- Mg substituting for Ti at the (131) twin boundary in C54 TiSi<sub>2</sub>, solute coverage 1.37 nm⁻², axes a < b < c: DFT (PBEsol) (remark: not checked against measurements) segregation energy at the most favourable site relative to the corresponding bulk TiSi<sub>2</sub> site, negative if bound -0.49 eV